Calculated properties

CH2CH* → CH2* + CH* on Si-terminated Mo5Si3(110) | rev-vdW-DF2 (remark: this method missed its lab check) | activation barrier from the adsorbed reactant: 0.98 eV
aqueous oxidation of the Si-Si bond of SiH2(OH)-SiH2CH3 (a cluster model of carbon-doped silicon) by HO2⁻, 3 further explicit waters, etchant at 1 mol/L, multistep oxidation | DLPNO-CCSD(T)/CBS//B3LYP-D4 plus ωB97M-V/SMD solvation (remark: this method missed its lab check; the change with temperature is unreliable) | log10 of the Eyring rate per bond in s⁻¹ (80 °C, 1 mol/L of etchant): 7.8
molybdenite (MoS2) (space group P63/mmc, hexagonal), N_{S}–H_{i}, 2H polytype, at the measured lattice, charge 0, atom: S with 3 Mo at 2.40 to 2.42 Å, 3.2 Å from the defect | r2SCAN ΔSCF (remark: such values missed their lab check, which had only other elements) | core-level S 2p binding-energy shift (relative to the perfect crystal): -0.05 eV | initial-state part of the S 2p shift (relative to the perfect crystal): -0.06 eV | final-state (screening) part of the S 2p shift (relative to the perfect crystal): 0.01 eV
HfO2 (monoclinic, (001) orientation) on SiO2 (amorphous), O atom (bonded to 1 Si at 1.69 Å and 2 Hf at 2.06 to 2.15 Å; 1.9 Å from the defect's centre; 0.2 Å into the monoclinic HfO2 from the interface) at an O vacancy (charge 0; 0.2 Å into the monoclinic HfO2 from the interface) in a stack | HSE06 ΔSCF (remark: atoms' shifts narrowly missed their lab check; one small model of the interface) | core-level O 1s binding-energy shift (relative to the same atom without the defect): -0.16 eV
the reaction Al(CH3)3* + MoO2I2* → Al(CH3)3I* + MoO2I* on Mo(321) | r2SCAN+rVV10//rev-vdW-DF2 (remark: this method puts whole depositions too far uphill) | reaction energy (each species adsorbed separately): 1.46 eV
monoclinic (P21/c) ZrO2 with La on 12.5% of the cation sites and Ta on 12.5% of the cation sites, stress-free, one quasi-random Zr24La4Ta4O64 cell | r2SCAN+rVV10 | effective coordination number of La: 6.6 | mean bond length of La: 2.358 Å | effective coordination number of Zr: 6.6 | mean bond length of Zr: 2.149 Å | effective coordination number of Ta: 6.4 | mean bond length of Ta: 2.045 Å
aqueous [Pb(C3H4N2)(OH)(H2O)2]⁺, seesaw, singlet, ligand bound by 1 ring N, protonated at ring N; ligand, in any protonation state: imidazole | ωB97M-V/SMD//B3LYP-D4 with no outer waters | HOMO energy: -9.290 eV | LUMO energy (may be a diffuse state): 0.725 eV | continuum solvation energy: -316.5 kJ/mol | dipole moment (about the center of mass): 13.03 D
amorphous InGaZnO4, O atom (bonded to 3 In; 2.75 Å from the defect) at an O vacancy holding one H (charge +1; as H on metal; the missing O was bonded to 1 In and 3 Ga; nearest metals Ga at 2.0 Å, Ga at 2.3 Å, Ga at 2.4 Å, In at 2.5 Å and Ga at 3.7 Å) | DFT-r2SCAN (remark: not checked against measurements; a learned potential made the glass; without the cell's charged background, about 0.2 eV higher per unit of positive charge; with the core hole its sign may differ) | initial-state O 1s binding-energy shift (relative to its element's mean in the defect-free film): -0.51 eV | initial-state O 1s binding-energy shift (relative to the same atom without the defect): 0.05 eV